First-principles data

compound  symmetry  system  method  minimum F-Cu distance [Å]  off-center displacement of F [Å]
Cu  Fm-3m  Cl-F pair (Cl on Cu's site and F on Cu's site), 108-site supercell, 4.86 Å apart, on lattice sites 4.37 Å apart, sharing no host neighbours  r²SCAN  2.17  0.51